formula	space group	functional	remark	result
Ca3PI3	I4132	r2SCAN meta-GGA	-	bulk modulus 24 GPa
PbSnGe2Te4	R3m	r2SCAN+rVV10	-	volume 30.1 Å³ per atom
Cu3TiO4	P2/m	r2SCAN+U	-	volume 11.5 Å³ per atom
La6Ce3N10	Cm	r2SCAN meta-GGA	-	density 6.95 g/cm³; energy above competing phases -6 meV/atom; cohesive energy 5.94 eV/atom
Bi3Mn2SbSeS7	Cm	r2SCAN+rVV10	-	volume 23.6 Å³ per atom
NaAgBeSiS4	Pc	r2SCAN meta-GGA	-	formation energy -0.90 eV per atom
Sr10La2Cu3O6N6	Immm	r2SCAN meta-GGA	the magnetic order is undecided	magnetic moment 0.04 μB per atom
Sc17Mo3TcO35F	P1	HSE06 hybrid DFT	-	computed band gap 1.66 eV